Computed values

* AmBa2O6Y (Fm-3m): r2SCAN nearest-neighbour Am–O distance 2.12 Å, nearest-neighbour Y–O distance 2.22 Å, nearest-neighbour Ba–O distance 3.07 Å
* CrFeIrO6 (P-31c): r²SCAN+U nearest-neighbour Cr–O distance 1.94 Å, nearest-neighbour Ir–O distance 1.94 Å, nearest-neighbour Fe–O distance 2.03 Å
* CsF4 (P2_1/c): r2SCAN nearest-neighbour F–F distance 1.47 Å, nearest-neighbour Cs–F distance 2.94 Å
* Sr3Mg7Zn4 (C2/m): r2SCAN nearest-neighbour Mg–Zn distance 2.80 Å, nearest-neighbour Sr–Zn distance 3.34 Å
* Ru3Si2V (P4/mmm): r2SCAN nearest-neighbour Ru–Si distance 2.49 Å, nearest-neighbour V–Ru distance 2.61 Å
* CLa4Sb2 (I4/mmm): r²SCAN+rVV10 nearest-neighbour La–C distance 2.55 Å, nearest-neighbour La–Sb distance 3.31 Å
* GeHf2Zr (Cmcm): r2SCAN nearest-neighbour Hf–Ge distance 2.74 Å, nearest-neighbour Zr–Ge distance 2.85 Å
* Na3B6O10Cl (P212121): r2SCAN nearest-neighbour B–O distance 1.36 Å, nearest-neighbour Na–O distance 2.36 Å, nearest-neighbour Na–Cl distance 2.75 Å